r2SCAN with HSE06 band edges run on SrCu2O4 in I4_1/a, #88, O-site Cl (ClO), in equilibrium with the host's decomposition products finished: E_form at the VBM (q = +1) = 0.91 eV, E_form at the VBM (q = 0) = 2.56 eV, E_form at the VBM (q = -1) = 5.40 eV
r2SCAN+rVV10 with HSE06 band edges run on AgAlSiSe4 in I-4, #82, Al-site Ti (TiAl), optimal growth conditions for forming the defect finished: formation energy (E_F = E_g/2) = 1.11 eV
DFT-r2SCAN run on CaLa5Y6 in C2/m, #12, (10-1) slab, CaLa5Y6 termination above CaLa5Y6 finished: work function = 3.29 eV
DFT-HSE06 run on tungstenite (WS2) in P6_3/mmc, #194, N-vacancy pair (NS–VW) (remark: another spin is within 0.1 eV) finished: total magnetization for charge state q = -1 = 2 μ_B
DFT-r2SCAN run on two-layer pseudowollastonite (CaSiO3), (110) slab, a half-occupied layer of CaO2 termination above O, CaSiO, O, O, CaSi and 2 O, from the bulk band edges finished: electron affinity = 1.10 eV
r2SCAN with HSE06 band edges run on MoO3 in Pna21, Mo vacancy (remark: further charges may be stable) finished: transition level ε(−2/−6) measured from the VBM = 2.75 eV, transition level ε(−2/−6) measured down from the CBM = 0.33 eV
DFT-r2SCAN run on Al4CO4 in Cmc2_1, #36, (110) slab, Al termination above Al and CO2 finished: surface formation energy = 2.63 J/m^2
DFT-HSE06 run on Y3Ga5O12 in Ia-3d, #230, (100) slab, a half-occupied layer of YGa termination above 2 O, from the bulk band edges finished: ionization potential = 7.50 eV
DFT-r2SCAN run on ZrO2, Ge interstitial migration, monoclinic, net charge +4 (remark: this method missed its lab check) finished: barrier height for (1 0 0) in-plane migration = 2.63 eV
DD-RSH-CAM run on W2MoSe6 in P-6m2, #187, H at an interstitial site (H_i) finished: transition level ε(+1/0) measured from the VBM = 1.20 eV, transition level ε(+1/0) measured down from the CBM = 0.35 eV
DFT-HSE06 run on ilmenite-type LiNbO3 in R-3, Nb on Li's site (remark: further charges may be stable) finished: transition level ε(−2/−3) measured from the VBM = 4.73 eV, transition level ε(−2/−3) measured down from the CBM = 0.77 eV, transition level ε(−3/−4) measured from the VBM = 4.98 eV, transition level ε(−3/−4) measured down from the CBM = 0.52 eV
DFT-r2SCAN run on Ba20Ga5Ir7O44 in Pm, #6 finished: theoretical direct gap E_g^dir = 0.26 eV, theoretical band gap with SOC = 0.17 eV
DFT-r2SCAN run on ZrNi4Ag in F-43m, #216, (111) slab, 3 Ni termination above Zr finished: work function = 4.92 eV
DFT-r2SCAN run on MgVN2 in P2/c, #13, (111) slab, MgVN2 termination above MgVN2 finished: site-projected magnetic moment of the outermost V atoms = 0.16 μ_B
r2SCAN with HSE06 band edges run on La2Ag2O2TeSe in P4mm, La vacancy, site 1a at 0 0 0.36, in the growth that favours it most finished: E_form at the VBM (q = +1) = 4.20 eV, E_form at the VBM (q = 0) = 3.56 eV, E_form at the VBM (q = -1) = 3.58 eV, E_form at the VBM (q = -2) = 3.68 eV, E_form at the VBM (q = -3) = 3.90 eV
DFT-r2SCAN run on Rh2P in Fm-3m, (111) surface, ending in Rh over P finished: work function = 4.69 eV
r2SCAN+rVV10 run on HgCd2S3 in Cmc21, (010) surface, ending in HgCd2S3 over HgCd2S3 finished: filled surface-state level above E_v = 0.12 eV, direction-averaged surface stress (tensile positive) = 0.0 N/m
DFT-HSE06 run on β-Ga2O3 in C2/m, #12, Pd at an interstitial site (Pd_i) (remark: further charges may be stable) finished: E_ZPL (electron capture, initial charge +2) = 2.13 eV, lattice relaxation energy for electron capture by the +2 charge state = 2.00 eV, average phonon energy for electron capture in charge state +2 = 44 meV, S (Huang–Rhys, lower bound) for e⁻ capture at q = +2 = 45.0, classical CC-diagram barrier to nonradiative electron trapping by a defect of charge +2 = 0.00 eV
DFT-HSE06 run on La2Si3O9 in C2/m, #12, (11-2) slab, O termination above O and 2 O, from the bulk band edges finished: electron affinity = 1.63 eV
DFT-HSE06 run on 4H-SiC, Si-site vanadium complexed with H at an interstitial site finished: binding energy E_b (positive means attraction) for Fermi level at the valence band maximum = 0.48 eV, binding energy E_b (positive means attraction) for Fermi level in the middle of the gap = 1.22 eV, binding energy E_b (positive means attraction) for Fermi level at the conduction band minimum = 0.35 eV, binding energy E_b (positive means attraction) for neutral defects = 1.99 eV
DFT-r2SCAN run on GaRhF6 in R-3, (10-14) surface, ending in 2 F over GaRhF2, from the bulk band edges finished: electron affinity = 6.44 eV
DFT-r2SCAN run on Ti3MnFe2 in P4/mmm finished: theoretical electronic band gap = 0.00 eV
DFT-r2SCAN run on HfZrO4 in Pc, #7, Si-Sr pair (SiHf–SrHf), alloy in an ordered configuration (remark: the host may rearrange around Si_Hf–Sr_Hf(0)) finished: metastable transition level ε(0/−1) measured from the VBM = 0.91 eV
DFT-r2SCAN run on CaAg2Ge2 in I4/mmm, #139, dilute limit of Mn doping (remark: it replaces Ag) finished: solution energy E_sol at solute saturation = 0.04 eV, solute relaxation volume = -2.7 Å³ per solute atom, magnetic moment m of the solute = 3.9 μ_B